Simulation summary

Compound	Space group	System	Functional	Remark	Result
tetragonal Nb$_{4}$CrMn$_{3}$	P4/mmm	-	rMS-RPBEl	doubtful: it includes the strain energy of another functional's geometry	E$_{form}$ -0.09 eV per atom
rhombohedral Ir$_{3}$Ni$_{2}$	R$\bar{3}$m	-	r2SCAN	doubtful: two programs disagree under PBEsol	net magnetic moment μ 0.30 μ_B/atom
rhombohedral C$_{3}$I$_{3}$N$_{3}$	R$\bar{3}$c	at 4.5 GPa	LDA	-	m$_{e}$* 0.58 m_e
La2CdPtO6	R-3	-	PBEsol	-	calculated minimum direct band gap 1.825 eV